Calculated properties

monoclinic Ag₂P₂Te₃S₃ in Cm, No. 8
functional: PBE
remark: doubtful
hole conductivity effective mass (directional harmonic mean): 1.217 m_0